First-principles data

r2SCAN+rVV10//rev-vdW-DF2 predicts that the reaction SiH2Br* → SiHBr* + H* on Si-terminated ZrSi2(021) (axes c < a < b) (remark: not checked against measurements) has a Δ_rE for separately adsorbed species of -0.41 eV.

ωB97M-V//r2SCAN+rVV10 predicts that the etch step (*Si)2SiF2 + HF(g) + HF(g) → (*Si)SiF3 + *SiH + HF(g) (HF breaking the Si-Si back bond, with a second HF as the proton's relay; once the site has reacted with 1 HF) on (2×1)-reconstructed Si(100) carrying one H on every dimer atom (surface area of 1.18 nm² per cell) (remark: not checked against measurements; other bonds change too) has a ΔE (separated reactants → separated products) of -1.32 eV, a reaction energy with products still adsorbed, relative to the separated reactants of -1.54 eV and a desorption energy (E_des) of the gas-phase product of 0.22 eV.

RPBE//rev-vdW-DF2 predicts that the reaction CH2NH2* → CHNH2* + H* on Ru(10-15) (remark: not checked against measurements) has a Δ_rE for separately adsorbed species of 0.07 eV.

HSE06-D3(BJ)//r2SCAN+rVV10 gives the reaction O-SiMe3* + OH → O-SiMe2(OH)* + Me (ligand's substitution by a radical; following O-H* + SiMe3(NMe2) → O-SiMe3* + HNMe2; the grafted Si is bonded to one O of the surface) on alpha-cristobalite SiO2 (101) surface, single silanol coverage 4.9 /nm² (A = 1.63 nm² per surface cell) (remark: not checked against measurements; other bonds change too) an energy of the separated products relative to the separated reactants of -1.61 eV, an energy change from separated reactants to products still adsorbed on the surface of -1.88 eV and an E_des of the gaseous product of 0.27 eV.

RPBE//rev-vdW-DF2 predicts that scission of a ring bond in cyclo[CCCH(O)CHCHCH]*, yielding CHCHCHCCCHO*, on Mo(110) (remark: not checked against measurements) has a Δ_rE for separately adsorbed species of -0.74 eV.

optB88-vdW//rev-vdW-DF2 predicts that the elementary step SiCl3CH3* → SiCl2CH3* + Cl* on Si-terminated MoSi2(10-11) (hexagonal phase) (remark: not checked against measurements) has a Δ_rE for separately adsorbed species of -0.63 eV.

RPBE//rev-vdW-DF2 gives the reaction Ti(C6H6)* → Ti(cyclo[CCHCHCHCHCH])* + H* on Si-terminated TiSi(210) (axes b < c < a) (remark: this method puts whole depositions too far uphill) a Δ_rE for separately adsorbed species of 0.33 eV.

rev-vdW-DF2 predicts that the reaction SiC* → C* + Si* on Si-terminated C54-TiSi2(111) (remark: not checked against measurements; the surface itself rearranges) has a Δ_rE for separately adsorbed species of 0.58 eV.

r2SCAN+rVV10//rev-vdW-DF2 gives the reaction CH2OH* → CHOH* + H* on Al/Sc-terminated Al3Sc(111) (remark: not checked against measurements) a Δ_rE for separately adsorbed species of -0.17 eV.

r2SCAN+rVV10//rev-vdW-DF2 predicts that Al(CH3CH(CH2)CH3)* → Al* + CH3CH(CH2)CH3* on Al/Rh-terminated RhAl(110) (remark: this method puts whole depositions too far uphill) has a Δ_rE for separately adsorbed species of 0.92 eV.

rev-vdW-DF2//r2SCAN+rVV10 predicts that the reaction [C5H7O2]* + Mo(C6H6)2 → [C5H7O2]Mo(C6H6)* + C6H6 at a full inhibitor layer of acetylacetone (enol) (bound by Hacac → C5H7O2* + ½ H2; 2.7 per nm²) on bare W(110) (1.48 nm² cell) (remark: not checked against measurements; a spectator ligand has slipped on or left its metal; a structure isn't fully relaxed) has a reaction energy between isolated reactants and isolated products of 0.11 eV.

optB88-vdW//rev-vdW-DF2 gives the SiCl2CH3* fragmentation step giving CH3* + SiCl2* on an Ir(111) slab (remark: not checked against measurements) a Δ_rE for separately adsorbed species of -0.10 eV.

rev-vdW-DF2 predicts that the CF2C(O)CC(CF3)O* fragmentation step giving CC(CF3)O* + CF2CO* on an Rh(211) slab (remark: not checked against measurements) has a Δ_rE for separately adsorbed species of -0.74 eV.

rev-vdW-DF2 gives the reaction CHCN* → CH* + CN* on Cu(111) (remark: not checked against measurements) a Δ_rE for separately adsorbed species of 0.68 eV.

rev-vdW-DF2 predicts that the Ti(C2H4)Br3* → TiBr3* + C2H4* reaction on aluminum-terminated γ-TiAl(110) (remark: this method puts whole depositions too far uphill) has a Δ_rE for separately adsorbed species of 0.45 eV.

rev-vdW-DF2 predicts that the reaction MoH2* + H* → MoH* + H2* on Si-terminated Mo3Si(110) (remark: this method puts whole depositions too far uphill) has a Δ_rE for separately adsorbed species of -0.04 eV.